{"formula": "hexagonal Ca-Y-Ag compound CaY₂Ag₆", "sg": "P6/mmm", "case": "(10-10) slab, 14.0 Å thin film", "xc": "hybrid DFT (HSE06)", "average DOS within approximately ±0.2 eV of the Fermi level [states/eV per atom]": 0.591}